At the r2SCAN shifted to the HSE06 gap level, WMgCa2O6 [I4/m, no. 87] shows a long-wavelength index of refraction of 2.05, an ion-clamped dielectric constant of 4.22, an index of refraction at 589 nm of 2.11, an optical birefringence (λ → ∞) of 0.015, a birefringence value (Δn) at λ = 589 nm of 0.013 and an Abbe number of 26.
At the r2SCAN level, KBiGeO4 [P21/m] shows an average volume per atom of 17.9 A^3/atom.